First-principles data

[transition-state theory on ωB97M-V//r2SCAN+rVV10] OH-terminated amorphous SiO2 (4.1 OH nm⁻²), reaction O-H* + HfI4 → O-HfI3* + HI, A = 1.45 nm², P = 10 Pa (remark: r2SCAN+rVV10 missed its lab check on sticking probabilities; one patch of a glass that a learned potential made; the adsorbed and transition states count from slightly different forms of the surface; the slab has a lower form): Arrhenius activation energy of the reaction from the adsorbed state (250 °C) = 0.56 eV, log10 of the rate constant of the reaction from the adsorbed state in s⁻¹ (250 °C) = 8.3
[transition-state theory on HSE06-D3(BJ)//r2SCAN+rVV10] amorphous Si3N4 with 4.3 NH2 and 4.3 NH per nm², reaction [C6H4S]H* + RuO4 → [C6H4S]ORuO2(OH)* at a full inhibitor layer of benzenethiol (bound by PhSH + NH2* → C6H5S* + NH3; 3.4 per nm²), less one molecule per cell,, 1.16 nm² cell, gas at 10 Pa (remark: not checked against measurements; from a constrained structure, not a true saddle; its edge-sharing tetrahedra may be unusually reactive; one patch of a glass that a learned potential made; the slab has a lower form; the true top may be higher; with estimated vibrations): Arrhenius activation energy of the reaction from the adsorbed state (250 °C) = 0.90 eV, log10 of the rate constant of the reaction from the adsorbed state in s⁻¹ (250 °C) = 2.7, log10 of the reverse rate constant in s⁻¹ (250 °C) = -12.4, log10 of the reaction probability per collision (250 °C) = -8.5